First-principles data

formula & symmetry & case & lab value & method & remark & result \\
\hline
TiHfCN & R3m & (11-20) surface, 7.8 Å film & - & DFT-PBE & - & work function 2.96 eV \\
Tl2ZnGeSe4 & I-42m & - & - & PET-OMAD-S (machine-learned potential) & without LO-TO splitting & highest zone-center phonon 271 cm-1 \\
Li$_2$CdZnP$_2$ (11-20) surface & R3m, #160 & 8.4 Å film & - & DFT (r2SCAN) & - & ionization potential 4.39 eV \\
MgCdZn4O6 & P3m1 & neutral Zn vacancy (site 1 of 4), 36-atom cell & - & DFT-PBE & - & mean outward shift of the defect site's first shell of neighbours 0.279 Å; largest shift of a host atom 0.289 Å \\
AuAg$_2$ & Cm, #8 & neutral Au monovacancy (VAu) (site 2 of 4), 36-atom cell, Au-rich & - & r2SCAN+D3(BJ) & doubtful: it includes the strain energy of another functional's geometry & formation energy 0.86 eV \\
NiCoAl (110) surface & F-43m, #216 & 5.8 Å film & - & DFT-PBE & - & mean distance to the nearest neighbour 2.313 Å; distance between the film's outermost nuclei 4.079 Å; shortest distance between two atoms 2.275 Å \\
Ta3NbO10 & Pm & - & - & DFT-PBE & - & bulk modulus 20 GPa \\
VCl$_3$ & R-3, #148 & atomically thin sheet, 2 layers & - & DFT (LDA) & - & work function 5.91 eV \\
YIn$_2$N$_3$ & Immm, #71 & - & - & DFT-PBEsol & - & lattice constant a 3.341 Å; lattice constant b 4.790 Å; lattice constant c 9.819 Å; density 7.620 g/cm³; mean distance to the nearest neighbour 2.319 Å; shortest distance between two atoms 2.300 Å \\
Sc$_6$AlIn$_3$N$_{10}$ & Pm, #6 & - & - & DFT-PBEsol & doubtful & electron effective mass 0.61 m_e \\
CoCu & P-6m2, #187 & - & - & DFT-PBE & - & magnetic moment 0.78 μB/atom \\
rocksalt PbTe (110) surface & Fm-3m, #225 & 13.6 Å film & PbTe (Fm-3m): electron affinity = 4.7 eV & PBE0@PBE & - & electron affinity 3.52 eV \\